- BeCdSb4Sn2 (I-42m): r2SCAN+rVV10 (remark: without spin-orbit coupling) calculated band gap 0.00 eV